Simulation summary

| crystal | case | method | remark | ⁹¹Zr dipolar hyperfine term T (A∥ = a_iso + 2T) [MHz] |
|---|---|---|---|---|
| baddeleyite (ZrO2) | substitutional F impurity at the O site (F_O), charge 0, spin 1/2, on the O site with 3 Zr at a mean 2.09 Å, about C1 symmetry, nucleus: Zr with 7 O at 2.03 to 2.29 Å, 3.95 Å from the atom with the most spin | DFT-HSE06 | hardly checked against measurements for such a metal; the orbital term is left out, and may be large; the isotropic part lacks core polarization | 0.82 |